Computed values

LaScGe2O7 (C2, monoclinic) / r2SCAN (remark: without LO-TO splitting) / highest zone-center phonon 845 cm-1